{"formula": "amorphous SiO₂ with 4.1 OH/nm²", "case": "reaction O-H* + HfCp2Cl2 → O-Hf(C5H5)Cl2* + CpH (HfCp2Cl2 = dichlorobis(cyclopentadienyl)hafnium) at a full inhibitor layer of bis(dimethylamino)dimethylsilane (bound by SiMe2(NMe2)2 + H* → SiC4H12N* + C2H7N; 2.1 per nm²), 1.45 nm² cell", "xc": "HSE06-D3(BJ)//r²SCAN+rVV10", "remark": "not checked against measurements; one patch of a glass that a learned potential made; the slab has a lower form", "transition-state energy (relative to the separated reactants) [eV]": 1.70, "activation barrier (from the adsorbed state) [eV]": 2.66, "shift of the transition-state energy by the inhibitor (inhibited less uninhibited surface, each at its best site) [eV]": 1.59, "reaction energy (from the separated reactants to the adsorbed products) [eV]": 1.11, "reaction energy (from the separated reactants to the separated products) [eV]": 0.46}